Computed values

F diffusion along the (20-21)[1-210] symmetric tilt grain boundary in hcp Ru was studied in RPBE (remark: the same calculation in r2SCAN missed its lab check), where its sum of migration energy along [12̄10] and any defect formation energy equals 1.97 eV, its sum of migration energy along [101̄4̄] and any defect formation energy equals 3.55 eV, its change in diffusion activation energy from bulk to boundary (direction of lowest activation energy) equals 0.02 eV and its lowest grain-boundary diffusion activation energy relative to bulk, including the segregation energy equals -1.51 eV.
Within RPBE, tungsten diffusion along the Σ11 (113)[11̄0] symmetric tilt grain boundary in face-centered cubic iridium (remark: the same calculation in r2SCAN missed its lab check) is found to have a sum of migration energy along [11̄0] and any defect formation energy of 2.75 eV, a sum of migration energy along [332̄] and any defect formation energy of 4.04 eV, a change in diffusion activation energy from bulk to boundary (direction of lowest activation energy) of -1.83 eV and a lowest grain-boundary diffusion activation energy relative to bulk, including the segregation energy of -1.88 eV.
Cl diffusion along the Σ5(310)[001] STGB in fcc Rh was studied in r2SCAN (remark: this method missed its lab check), where its sum of migration energy along [13̄0] and any defect formation energy equals 1.42 eV.